Relaxed structures from a DFT study of the aqueous equilibrium [Zr(OH)4(H2O)2] + C6H6O3 ⇌ [Zr(C6H5O3)(OH)3(H2O)] + 2 H2O; ligand, in any protonation state: maltolate

They can include metastable forms and fragments. Learned potentials proposed many of the starting structures.

A dissolved species (6 C, 10 H, 7 O and 1 Zr atoms, singlet), relaxed in B3LYP-D4 in a continuum of water:
24
pbc="F F F"
Zr 0.096 -1.217 -1.92
C 1.212 -0.081 2.996
C 0.117 0.415 2.124
O -0.703 1.314 2.726
C -1.741 1.868 2.1
C -2.053 1.574 0.805
C -1.236 0.643 0.11
O -1.403 0.279 -1.106
C -0.121 0.052 0.816
O 0.6 -0.815 0.124
H 0.8 -0.57 3.893
H 1.833 -0.8 2.449
H 1.845 0.757 3.332
H -2.288 2.565 2.736
H -2.908 2.047 0.323
O -0.621 -0.7 -3.727
O 1.351 0.802 -2.15
O -1.023 -2.855 -1.608
O 1.846 -2.14 -2.328
H -1.106 0.091 -3.998
H 1.745 0.972 -3.021
H -1.033 -3.4 -0.808
H 2.726 -1.741 -2.362
H 2.065 0.937 -1.507

A dissolved species (6 C, 8 H, 6 O and 1 Zr atoms, singlet), relaxed in B3LYP-D4 in a continuum of water:
21
pbc="F F F"
Zr 0.461 -2.056 -1.373
C -1.295 0.517 2.733
C -0.635 1.014 1.5
O -0.474 2.359 1.461
C 0.098 2.986 0.433
C 0.566 2.317 -0.66
C 0.432 0.905 -0.686
O 0.822 0.136 -1.637
C -0.192 0.254 0.439
O -0.287 -1.066 0.353
H -2.293 0.971 2.844
H -1.4 -0.574 2.692
H -0.702 0.788 3.622
H 0.143 4.066 0.576
H 1.029 2.86 -1.484
O -0.102 -3.789 -0.581
O -0.558 -2.079 -3.094
O 2.418 -2.384 -1.633
H -0.517 -4.139 0.218
H -0.551 -1.357 -3.739
H 3.037 -1.729 -1.986

A dissolved species (6 C, 12 H, 8 O and 1 Zr atoms, singlet), relaxed in B3LYP-D4 in a continuum of water:
27
pbc="F F F"
Zr 0.328 1.501 1.325
C -2.142 -2.177 -1.444
C -0.838 -1.511 -1.69
O -0.205 -1.935 -2.814
C 0.975 -1.449 -3.198
C 1.634 -0.49 -2.485
C 1.029 0 -1.297
O 1.53 0.895 -0.53
C -0.25 -0.54 -0.904
O -0.762 -0.048 0.206
H -2.012 -3.27 -1.371
H -2.584 -1.807 -0.511
H -2.841 -1.979 -2.274
H 1.333 -1.903 -4.122
H 2.599 -0.114 -2.827
O -0.77 2.966 0.457
O 1.408 -0.448 2.099
O -1.753 0.909 2.366
O 0.388 1.949 3.352
O 2.021 2.668 1.353
H -1.664 2.792 0.13
H 1.347 -0.656 3.045
H -2.097 0.072 2.014
H 1.203 2.393 3.625
H 2.541 2.661 0.537
H 1.269 -1.284 1.626
H -1.685 0.804 3.329

A dissolved species (6 C, 12 H, 8 O and 1 Zr atoms, singlet), relaxed in B3LYP-D4 in a continuum of water:
27
pbc="F F F"
Zr 2.646 -0.161 -0.359
C -3.372 0.249 1.723
C -2.642 -0.071 0.468
O -3.424 -0.238 -0.616
C -2.909 -0.53 -1.813
C -1.57 -0.657 -2.003
C -0.667 -0.469 -0.909
O 0.593 -0.549 -1.073
C -1.269 -0.183 0.373
O -0.533 0.029 1.476
H -4.455 0.19 1.559
H -3.082 -0.452 2.522
H -3.114 1.263 2.07
H -3.673 -0.643 -2.582
H -1.177 -0.887 -2.993
O 1.593 1.791 0.575
O 4.279 0.437 0.661
O 3.422 -1.829 -1.173
O 2.827 1.051 -1.979
O 1.741 -1.014 1.366
H 1.4 2.497 -0.063
H 2.227 -0.952 2.201
H 2.172 1.559 -2.475
H 3.511 -2.682 -0.725
H 4.345 1.141 1.32
H 0.74 1.571 0.997
H 0.393 -0.458 1.454

A dissolved species with 12 outer waters (6 C, 34 H, 19 O and 1 Zr atoms, singlet), relaxed in B3LYP-D4 in a continuum of water:
60
pbc="F F F"
Zr -0.936 -1.15 -0.633
C -0.012 0.232 4.282
C -1.109 0.637 3.367
O -1.986 1.516 3.909
C -3.026 2.002 3.231
C -3.285 1.645 1.941
C -2.405 0.728 1.309
O -2.514 0.318 0.099
C -1.289 0.218 2.066
O -0.482 -0.615 1.423
H 0.553 -0.601 3.848
H 0.678 1.075 4.451
H -0.42 -0.072 5.259
H -3.622 2.697 3.823
H -4.142 2.063 1.412
O -1.774 -0.792 -2.436
O 0.275 0.819 -0.942
O -1.911 -2.823 -0.144
O 0.865 -2.047 -1.01
H -2.333 0 -2.582
H 0.598 1.066 -1.851
H -1.668 -3.333 0.66
H 1.72 -1.591 -0.855
H 1.03 0.898 -0.314
O -0.871 3.241 -0.145
H -0.933 3.661 -1.024
H -0.595 2.327 -0.373
O 0.92 3.278 1.939
H 0.313 3.428 1.175
H 1.559 4.005 1.904
O -0.871 -4.142 2.138
H 0.02 -4.141 1.699
H -0.819 -3.44 2.804
O 3.341 -0.895 -0.285
H 2.988 -0.139 0.239
H 4.003 -0.522 -0.885
O -0.02 -0.784 -4.512
H -0.716 -0.822 -3.804
H 0.567 -1.542 -4.286
O 1.419 -4.138 0.676
H 2.253 -3.798 1.073
H 1.173 -3.431 0.027
O -1.114 3.378 -2.988
H -1.245 3.976 -3.739
H -0.384 2.771 -3.255
O -3.226 1.65 -2.285
H -3.066 1.399 -1.353
H -2.515 2.29 -2.51
O 1.388 -2.976 -3.509
H 2.354 -2.982 -3.585
H 1.206 -2.684 -2.576
O 1.911 0.798 1.283
H 1.63 1.701 1.573
H 1.162 0.204 1.509
O 0.874 1.503 -3.452
H 0.636 0.665 -3.942
H 1.778 1.732 -3.713
O 3.766 -2.894 1.58
H 3.735 -2.181 0.898
H 4.579 -3.386 1.393

A dissolved species with 12 outer waters (6 C, 34 H, 19 O and 1 Zr atoms, singlet), relaxed in B3LYP-D4 in a continuum of water:
60
pbc="F F F"
Zr -0.517 0.012 -1.334
C 0.096 -0.149 3.823
C -0.848 0.642 2.994
O -1.688 1.436 3.708
C -2.607 2.214 3.133
C -2.773 2.264 1.782
C -1.928 1.462 0.966
O -1.977 1.408 -0.311
C -0.933 0.64 1.619
O -0.159 -0.071 0.815
H -0.434 -0.605 4.674
H 0.559 -0.937 3.217
H 0.895 0.495 4.226
H -3.188 2.78 3.862
H -3.535 2.908 1.343
O -1.163 0.68 -3.115
O 0.751 1.906 -1.195
O -1.808 -1.544 -1.218
O 1.166 -1.085 -1.712
H -2.073 0.986 -3.33
H 1.475 1.993 -1.877
H -1.751 -2.175 -0.465
H 2.069 -0.712 -1.604
H 1.118 2.24 -0.336
O -4.336 -0.74 -1.682
H -4.823 -1.481 -2.071
H -3.419 -1.091 -1.506
O 0.985 0.64 -4.835
H 0.163 0.727 -4.292
H 1.188 -0.32 -4.774
O -1.478 1.664 6.678
H -1.441 2.619 6.836
H -1.524 1.583 5.709
O 2.91 -2.483 2.143
H 2.382 -2.798 1.369
H 3.794 -2.858 2.015
O 1.308 -3.168 0.008
H 1.575 -3.952 -0.496
H 1.261 -2.424 -0.657
O -1.294 -3.262 0.935
H -0.35 -3.317 0.649
H -1.635 -4.165 0.855
O 3.662 0.033 -1.161
H 3.329 0.095 -0.226
H 4.402 -0.591 -1.141
O 1.785 2.769 1.17
H 2.492 3.417 1.037
H 2.241 1.936 1.416
O 2.687 1.874 -3.042
H 3.16 1.183 -2.532
H 2.157 1.393 -3.727
O -3.852 1.331 -3.413
H -4.109 0.572 -2.831
H -4.241 1.13 -4.277
O 2.519 0.113 1.301
H 1.555 -0.003 1.115
H 2.783 -0.739 1.72
O 1.446 -2.075 -4.224
H 1.299 -1.792 -3.283
H 0.67 -2.609 -4.45
